Relaxed structures from a DFT study of Al on Ge's site at the 90° Shockley partial in Ge (Fd-3m)

They can include metastable forms and reference structures, such as a clean host or a free molecule. Learned potentials proposed many of the starting structures, and made any amorphous part.

The defect in the dipole's cell (AlGe575, charge +1), relaxed in r2SCAN:
576
Lattice="19.6666 -19.7399 -0.006 21.9507 19.7399 -0.0039 0 0 16.0607" pbc="T T T"
Ge 17.176 -13.56 0.047
Ge 24.1 -13.558 0.04
Ge 19.489 -12.74 0.037
Ge 26.37 -12.69 0.028
Ge 12.454 -10.281 0.035
Ge 14.791 -9.447 -0.003
Ge 32.096 3.553 0.048
Ge 34.405 6.957 0.047
Ge 27.418 9.46 -0.003
Ge 29.756 10.295 0.032
Ge 15.837 12.702 0.029
Ge 22.716 12.749 0.04
Ge 18.108 13.568 0.044
Ge 25.029 13.568 0.049
Ge 21.931 -16.855 0.102
Ge 17.274 -16.027 0.091
Ge 7.801 -6.942 0.057
Ge 10.133 -6.041 0.051
Ge 10.121 -3.519 0.073
Ge 33.163 -2.977 0.119
Ge 5.28 -2.868 0.117
Ge 36.915 2.868 0.094
Ge 9.039 3.028 0.117
Ge 4.538 3.726 0.103
Ge 32.07 6.063 0.053
Ge 18 16.023 0.096
Ge 24.922 16.031 0.096
Ge 20.275 16.865 0.107
Ge 39.63 -0.409 0.208
Ge 2.585 0.421 0.205
Ge 37.278 0.403 0.244
Ge 4.939 -0.408 0.271
Ge 32.662 -0.597 0.541
Ge 9.486 0.651 0.55
Ge 30.335 -0.667 1.505
Ge 11.863 0.666 1.49
Ge 16.448 -0.414 1.76
Ge 23.405 -0.401 1.82
Ge 18.808 0.412 1.821
Ge 25.766 0.423 1.755
Ge 29.776 -10.224 1.934
Ge 32.089 -7.087 1.928
Ge 25.225 -6.989 1.937
Ge 20.661 -6.162 1.938
Ge 27.524 -6.187 1.912
Ge 20.777 -3.696 1.897
Ge 27.583 -3.749 1.872
Ge 13.73 -3.629 1.898
Ge 29.89 -3.045 1.858
Ge 16.131 -2.864 1.89
Ge 23.108 -2.856 1.883
Ge 19.104 2.866 1.885
Ge 26.082 2.874 1.887
Ge 12.308 3.047 1.862
Ge 28.485 3.638 1.887
Ge 21.435 3.707 1.894
Ge 14.621 3.753 1.873
Ge 14.681 6.194 1.918
Ge 21.549 6.172 1.941
Ge 16.982 6.996 1.939
Ge 23.879 6.997 1.948
Ge 10.121 7.101 1.936
Ge 12.435 10.238 1.94
Ge 15.987 -12.748 2.048
Ge 22.95 -12.734 2.041
Ge 15.966 -10.273 2.009
Ge 22.912 -10.275 1.992
Ge 18.294 -9.455 1.994
Ge 11.288 -9.42 2.043
Ge 25.204 -9.436 1.979
Ge 18.332 -6.987 1.95
Ge 11.304 -6.911 2.046
Ge 34.363 -6.243 2.037
Ge 13.662 -6.115 1.958
Ge 28.548 6.125 1.955
Ge 7.848 6.257 2.048
Ge 30.903 6.935 2.042
Ge 17.004 9.444 1.983
Ge 30.918 9.44 2.044
Ge 23.914 9.465 1.996
Ge 19.296 10.283 1.995
Ge 26.242 10.282 2.009
Ge 19.256 12.743 2.044
Ge 18.47 -16.848 2.108
Ge 20.766 -16.022 2.101
Ge 13.663 -13.592 2.063
Ge 20.655 -13.562 2.051
Ge 6.591 -6.143 2.07
Ge 34.295 -3.811 2.092
Ge 6.51 -3.668 2.111
Ge 36.519 -2.882 2.108
Ge 8.829 -2.768 2.12
Ge 33.371 2.769 2.104
Ge 5.686 2.896 2.122
Ge 35.692 3.67 2.093
Ge 7.91 3.825 2.113
Ge 26.217 12.756 2.051
Ge 21.551 13.57 2.054
Ge 21.439 16.031 2.104
Ge 23.734 16.857 2.113
Ge 1.476 -0.416 2.211
Ge 40.749 0.426 2.203
Ge 36.149 -0.426 2.282
Ge 6.051 0.443 2.302
Ge 8.431 -0.325 2.487
Ge 33.754 0.319 2.481
Ge 12.928 -0.313 3.572
Ge 29.278 0.319 3.576
Ge 26.882 -0.414 3.741
Ge 15.326 0.423 3.743
Ge 19.929 -0.417 3.835
Ge 22.281 0.427 3.833
Ge 28.63 -9.442 3.944
Ge 28.632 -7.022 3.924
Ge 30.949 -6.319 3.924
Ge 24.113 -6.146 3.939
Ge 30.949 -3.917 3.889
Ge 17.282 -3.697 3.904
Ge 24.22 -3.683 3.897
Ge 19.641 -2.874 3.9
Ge 26.537 -2.862 3.871
Ge 12.559 -2.762 3.897
Ge 29.651 2.773 3.89
Ge 15.672 2.87 3.873
Ge 22.571 2.884 3.899
Ge 17.99 3.693 3.895
Ge 24.93 3.707 3.899
Ge 11.258 3.931 3.894
Ge 18.097 6.155 3.942
Ge 11.262 6.333 3.932
Ge 13.579 7.034 3.93
Ge 13.58 9.454 3.95
Ge 26.37 -12.689 4.044
Ge 12.452 -10.283 4.049
Ge 19.457 -10.273 4.007
Ge 26.338 -10.253 3.992
Ge 14.79 -9.45 4.012
Ge 21.769 -9.447 3.994
Ge 14.823 -6.964 3.97
Ge 21.803 -6.983 3.951
Ge 17.175 -6.166 3.953
Ge 25.035 6.175 3.952
Ge 20.406 6.992 3.952
Ge 27.387 6.975 3.966
Ge 20.44 9.457 3.998
Ge 27.417 9.46 4.012
Ge 15.873 10.263 3.995
Ge 22.751 10.283 4.008
Ge 29.754 10.298 4.049
Ge 15.838 12.7 4.045
Ge 21.932 -16.854 4.117
Ge 17.282 -16.024 4.108
Ge 17.176 -13.559 4.062
Ge 24.101 -13.557 4.055
Ge 19.49 -12.739 4.052
Ge 7.8 -6.94 4.073
Ge 10.133 -6.04 4.066
Ge 10.121 -3.518 4.088
Ge 33.171 -3.014 4.116
Ge 5.28 -2.867 4.132
Ge 36.923 2.876 4.118
Ge 9.039 3.028 4.133
Ge 32.091 3.53 4.074
Ge 4.539 3.727 4.119
Ge 32.072 6.052 4.059
Ge 34.406 6.952 4.062
Ge 22.717 12.748 4.055
Ge 18.107 13.569 4.057
Ge 25.029 13.568 4.065
Ge 17.999 16.027 4.112
Ge 24.923 16.031 4.112
Ge 20.274 16.864 4.12
Ge 39.621 -0.411 4.21
Ge 2.591 0.423 4.223
Ge 4.943 -0.407 4.288
Ge 37.263 0.414 4.27
Ge 32.73 -0.636 4.567
Ge 9.487 0.651 4.565
Ge 30.35 -0.652 5.508
Ge 11.863 0.666 5.505
Ge 16.447 -0.414 5.775
Ge 23.402 -0.402 5.836
Ge 18.807 0.412 5.836
Ge 25.762 0.424 5.773
Ge 29.776 -10.224 5.949
Ge 32.088 -7.088 5.944
Ge 27.53 -6.182 5.927
Ge 20.775 -3.697 5.912
Ge 27.59 -3.741 5.888
Ge 13.73 -3.63 5.913
Ge 29.903 -3.034 5.873
Ge 16.131 -2.865 5.905
Ge 23.107 -2.857 5.9
Ge 19.103 2.866 5.901
Ge 26.08 2.874 5.902
Ge 12.308 3.047 5.877
Ge 28.483 3.64 5.906
Ge 21.435 3.707 5.909
Ge 14.621 3.753 5.888
Ge 14.681 6.193 5.933
Ge 15.966 -10.272 6.025
Ge 22.913 -10.274 6.007
Ge 18.295 -9.455 6.01
Ge 25.206 -9.433 5.994
Ge 18.332 -6.987 5.966
Ge 25.229 -6.985 5.952
Ge 20.661 -6.162 5.954
Ge 13.661 -6.116 5.973
Ge 28.547 6.125 5.97
Ge 21.549 6.171 5.956
Ge 16.983 6.994 5.954
Ge 23.877 6.997 5.964
Ge 10.121 7.101 5.952
Ge 17.005 9.442 5.997
Ge 23.913 9.465 6.011
Ge 12.435 10.236 5.955
Ge 19.296 10.284 6.009
Ge 26.241 10.282 6.024
Ge 18.472 -16.848 6.125
Ge 20.767 -16.021 6.116
Ge 13.664 -13.587 6.081
Ge 20.655 -13.561 6.067
Ge 15.989 -12.747 6.065
Ge 22.951 -12.733 6.056
Ge 11.288 -9.422 6.058
Ge 11.303 -6.913 6.061
Ge 34.362 -6.246 6.052
Ge 6.59 -6.141 6.085
Ge 34.295 -3.813 6.112
Ge 6.51 -3.667 6.126
Ge 36.52 -2.885 6.126
Ge 8.829 -2.767 6.135
Ge 33.377 2.777 6.127
Ge 5.687 2.896 6.137
Ge 35.697 3.676 6.115
Ge 7.911 3.825 6.129
Ge 7.849 6.257 6.063
Ge 30.906 6.924 6.055
Ge 30.919 9.434 6.056
Ge 19.256 12.745 6.059
Ge 26.217 12.756 6.066
Ge 21.551 13.57 6.068
Ge 21.438 16.031 6.119
Ge 23.733 16.857 6.127
Ge 1.47 -0.416 6.221
Ge 40.738 0.425 6.212
Ge 36.161 -0.429 6.311
Ge 6.054 0.444 6.318
Ge 8.433 -0.325 6.503
Ge 33.78 0.335 6.497
Ge 12.928 -0.313 7.587
Ge 29.286 0.321 7.592
Ge 26.886 -0.411 7.756
Ge 15.326 0.423 7.759
Ge 22.281 0.427 7.849
Ge 28.632 -7.022 7.94
Ge 30.948 -6.32 7.94
Ge 30.951 -3.917 7.906
Ge 17.282 -3.697 7.919
Ge 24.222 -3.682 7.911
Ge 19.64 -2.874 7.915
Ge 26.54 -2.858 7.887
Ge 12.559 -2.762 7.912
Ge 19.929 -0.417 7.85
Ge 29.651 2.774 7.909
Ge 15.672 2.87 7.889
Ge 22.571 2.884 7.914
Ge 17.99 3.694 7.911
Ge 24.93 3.708 7.915
Ge 11.259 3.93 7.91
Ge 11.262 6.332 7.948
Ge 13.579 7.033 7.945
Ge 19.458 -10.273 8.023
Ge 26.338 -10.253 8.007
Ge 14.791 -9.449 8.028
Ge 21.769 -9.447 8.009
Ge 28.629 -9.442 7.959
Ge 14.823 -6.964 7.985
Ge 21.804 -6.982 7.966
Ge 17.175 -6.166 7.968
Ge 24.114 -6.145 7.954
Ge 18.096 6.156 7.958
Ge 25.034 6.176 7.967
Ge 20.406 6.992 7.966
Ge 27.386 6.976 7.981
Ge 13.58 9.453 7.965
Ge 20.44 9.457 8.013
Ge 27.417 9.461 8.026
Ge 15.873 10.261 8.008
Ge 22.751 10.283 8.023
Ge 21.932 -16.854 8.133
Ge 17.283 -16.023 8.124
Ge 17.177 -13.559 8.079
Ge 24.101 -13.557 8.07
Ge 19.49 -12.739 8.068
Ge 26.37 -12.689 8.059
Ge 12.453 -10.283 8.065
Ge 7.8 -6.94 8.085
Ge 10.133 -6.04 8.08
Ge 10.121 -3.518 8.103
Ge 33.173 -3.018 8.134
Ge 5.28 -2.868 8.147
Ge 36.925 2.875 8.139
Ge 9.04 3.028 8.148
Ge 32.091 3.529 8.1
Ge 4.538 3.727 8.134
Ge 32.073 6.052 8.076
Ge 34.406 6.952 8.081
Ge 29.754 10.298 8.06
Ge 15.839 12.697 8.059
Ge 22.716 12.748 8.07
Ge 18.107 13.569 8.072
Ge 25.029 13.567 8.079
Ge 17.998 16.027 8.133
Ge 24.923 16.031 8.126
Ge 20.274 16.864 8.136
Ge 39.626 -0.41 8.228
Ge 2.588 0.422 8.233
Ge 4.941 -0.407 8.3
Ge 37.271 0.414 8.299
Ge 32.731 -0.638 8.561
Ge 9.487 0.651 8.581
Ge 30.357 -0.651 9.526
Ge 11.863 0.666 9.521
Ge 16.447 -0.414 9.791
Ge 23.405 -0.401 9.85
Ge 25.765 0.424 9.789
Ge 27.53 -6.18 9.943
Ge 20.777 -3.696 9.927
Ge 27.592 -3.738 9.904
Ge 13.73 -3.629 9.928
Ge 29.906 -3.034 9.891
Ge 16.131 -2.864 9.92
Ge 23.109 -2.856 9.915
Ge 18.807 0.412 9.851
Ge 19.103 2.866 9.916
Ge 26.081 2.876 9.917
Ge 12.309 3.047 9.892
Ge 28.483 3.641 9.925
Ge 21.435 3.707 9.924
Ge 14.621 3.753 9.904
Ge 14.681 6.194 9.949
Ge 15.966 -10.272 10.04
Ge 22.914 -10.273 10.023
Ge 29.775 -10.225 9.964
Ge 18.295 -9.455 10.025
Ge 25.206 -9.433 10.009
Ge 32.088 -7.089 9.96
Ge 18.332 -6.987 9.981
Ge 25.229 -6.984 9.968
Ge 20.661 -6.162 9.969
Ge 13.662 -6.114 9.988
Ge 28.548 6.128 9.984
Ge 21.549 6.173 9.971
Ge 16.982 6.997 9.97
Ge 23.878 6.997 9.979
Ge 10.121 7.1 9.966
Ge 17.003 9.446 10.015
Ge 23.914 9.465 10.026
Ge 12.434 10.236 9.97
Ge 19.296 10.283 10.024
Ge 26.242 10.282 10.039
Ge 18.471 -16.848 10.142
Ge 20.766 -16.021 10.132
Ge 13.663 -13.591 10.099
Ge 20.656 -13.561 10.082
Ge 15.988 -12.748 10.081
Ge 22.951 -12.733 10.071
Ge 11.288 -9.419 10.073
Ge 11.304 -6.911 10.075
Ge 34.364 -6.251 10.065
Ge 6.591 -6.143 10.1
Ge 34.298 -3.821 10.128
Ge 6.51 -3.668 10.141
Ge 36.52 -2.882 10.146
Ge 35.695 3.67 10.136
Ge 7.91 3.824 10.143
Ge 7.848 6.256 10.078
Ge 30.903 6.936 10.066
Ge 30.918 9.441 10.067
Ge 19.256 12.742 10.074
Ge 26.217 12.756 10.081
Ge 21.551 13.57 10.083
Ge 21.439 16.031 10.135
Ge 23.734 16.857 10.142
Ge 8.829 -2.768 10.15
Ge 1.474 -0.416 10.234
Ge 40.746 0.426 10.227
Ge 33.373 2.772 10.151
Ge 5.686 2.896 10.152
Ge 36.158 -0.424 10.334
Ge 6.051 0.443 10.332
Ge 8.43 -0.326 10.518
Ge 33.766 0.322 10.505
Ge 12.928 -0.313 11.603
Ge 29.298 0.325 11.615
Ge 26.894 -0.406 11.77
Ge 15.326 0.424 11.774
Ge 30.946 -3.928 11.923
Ge 17.283 -3.696 11.934
Ge 24.225 -3.68 11.926
Ge 19.641 -2.873 11.93
Ge 26.543 -2.854 11.903
Ge 12.559 -2.763 11.928
Ge 19.93 -0.416 11.865
Ge 22.282 0.427 11.864
Ge 29.66 2.781 11.923
Ge 15.672 2.871 11.904
Ge 22.572 2.884 11.929
Ge 17.99 3.694 11.926
Ge 24.931 3.707 11.93
Ge 11.258 3.931 11.925
Ge 19.458 -10.272 12.038
Ge 26.336 -10.255 12.022
Ge 14.792 -9.447 12.043
Ge 21.77 -9.446 12.024
Ge 28.627 -9.445 11.974
Ge 14.824 -6.962 12
Ge 21.805 -6.981 11.982
Ge 28.628 -7.027 11.955
Ge 30.944 -6.327 11.956
Ge 17.176 -6.164 11.983
Ge 24.115 -6.143 11.969
Ge 18.097 6.156 11.973
Ge 25.036 6.176 11.983
Ge 11.262 6.333 11.963
Ge 13.579 7.035 11.96
Ge 20.407 6.993 11.982
Ge 27.388 6.974 11.998
Ge 13.58 9.455 11.981
Ge 20.44 9.458 12.028
Ge 27.418 9.46 12.042
Ge 15.872 10.268 12.026
Ge 22.751 10.283 12.039
Ge 21.931 -16.855 12.148
Ge 17.276 -16.026 12.141
Ge 17.176 -13.56 12.095
Ge 24.1 -13.558 12.085
Ge 19.489 -12.739 12.083
Ge 26.369 -12.691 12.074
Ge 12.454 -10.279 12.079
Ge 7.801 -6.942 12.102
Ge 10.133 -6.041 12.096
Ge 10.121 -3.519 12.119
Ge 33.165 -3.029 12.138
Ge 32.092 3.561 12.116
Ge 4.538 3.726 12.149
Ge 32.07 6.068 12.08
Ge 34.406 6.958 12.095
Ge 29.755 10.295 12.077
Ge 15.835 12.706 12.082
Ge 22.716 12.748 12.086
Ge 18.108 13.567 12.086
Ge 25.029 13.568 12.095
Ge 18 16.021 12.148
Ge 24.922 16.031 12.142
Ge 20.274 16.865 12.149
Ge 5.28 -2.868 12.162
Ge 39.624 -0.409 12.235
Ge 36.918 2.869 12.165
Ge 9.039 3.028 12.163
Ge 4.939 -0.408 12.317
Ge 2.585 0.421 12.251
Ge 37.273 0.404 12.33
Ge 32.788 -0.662 12.583
Ge 9.486 0.651 12.595
Ge 30.391 -0.657 13.531
Ge 11.862 0.666 13.536
Ge 16.448 -0.414 13.806
Ge 25.765 0.423 13.803
Ge 20.778 -3.695 13.942
Ge 27.594 -3.741 13.918
Ge 13.73 -3.629 13.944
Ge 29.905 -3.03 13.905
Ge 16.131 -2.864 13.935
Ge 23.109 -2.855 13.929
Ge 23.405 -0.401 13.865
Ge 18.808 0.412 13.867
Ge 19.104 2.867 13.931
Ge 26.083 2.874 13.932
Ge 12.308 3.047 13.907
Ge 28.486 3.638 13.94
Ge 21.436 3.707 13.94
Ge 14.621 3.753 13.919
Ge 22.912 -10.274 14.038
Ge 29.776 -10.224 13.98
Ge 18.297 -9.452 14.04
Ge 25.205 -9.434 14.025
Ge 32.09 -7.087 13.976
Ge 18.334 -6.984 13.996
Ge 25.228 -6.986 13.983
Ge 20.662 -6.16 13.984
Ge 27.528 -6.181 13.958
Ge 13.662 -6.115 14.003
Ge 28.55 6.124 14.001
Ge 14.681 6.194 13.964
Ge 21.55 6.172 13.986
Ge 16.982 6.996 13.984
Ge 23.879 6.997 13.994
Ge 10.121 7.101 13.982
Ge 17.004 9.445 14.029
Ge 23.914 9.465 14.042
Ge 12.435 10.238 13.986
Ge 19.296 10.285 14.04
Ge 20.765 -16.023 14.147
Ge 13.669 -13.583 14.111
Ge 20.654 -13.562 14.097
Ge 15.99 -12.74 14.095
Ge 22.95 -12.734 14.086
Ge 15.969 -10.267 14.055
Ge 11.288 -9.421 14.088
Ge 11.304 -6.912 14.091
Ge 34.359 -6.228 14.087
Ge 6.591 -6.143 14.115
Ge 33.348 2.772 14.139
Ge 35.664 3.684 14.142
Ge 7.848 6.256 14.093
Ge 30.907 6.928 14.086
Ge 30.919 9.435 14.086
Ge 26.242 10.282 14.054
Ge 19.255 12.745 14.09
Ge 26.217 12.756 14.096
Ge 21.551 13.571 14.099
Ge 21.437 16.032 14.15
Ge 18.47 -16.85 14.155
Ge 34.294 -3.792 14.154
Ge 6.51 -3.668 14.156
Ge 36.532 -2.875 14.156
Ge 8.829 -2.768 14.166
Ge 40.736 0.422 14.244
Ge 5.686 2.896 14.168
Ge 7.91 3.824 14.159
Ge 23.733 16.858 14.158
Ge 1.468 -0.416 14.252
Ge 36.129 -0.438 14.339
Ge 6.051 0.443 14.347
Ge 8.431 -0.325 14.533
Al 33.753 0.347 14.547
Ge 12.928 -0.313 15.617
Ge 29.298 0.312 15.613
Ge 26.893 -0.41 15.783
Ge 15.326 0.423 15.789
Ge 30.957 -3.914 15.937
Ge 17.283 -3.696 15.949
Ge 24.223 -3.682 15.941
Ge 19.641 -2.874 15.945
Ge 26.54 -2.857 15.916
Ge 12.559 -2.763 15.943
Ge 19.93 -0.417 15.88
Ge 22.283 0.427 15.879
Ge 29.664 2.771 15.938
Ge 15.672 2.87 15.919
Ge 22.572 2.884 15.945
Ge 17.99 3.694 15.941
Ge 24.931 3.707 15.945
Ge 11.258 3.931 15.94
Ge 26.337 -10.253 16.037
Ge 21.769 -9.447 16.04
Ge 28.629 -9.441 15.989
Ge 14.824 -6.963 16.016
Ge 21.804 -6.982 15.997
Ge 28.632 -7.021 15.97
Ge 30.948 -6.316 15.97
Ge 17.176 -6.165 15.998
Ge 24.114 -6.145 15.984
Ge 18.097 6.156 15.988
Ge 25.036 6.175 15.998
Ge 11.262 6.333 15.978
Ge 13.579 7.035 15.975
Ge 20.407 6.993 15.997
Ge 27.388 6.975 16.012
Ge 13.58 9.455 15.996
Ge 20.44 9.457 16.043
Ge 15.873 10.265 16.04
Ge 19.457 -10.273 16.053
Ge 22.751 10.283 16.054
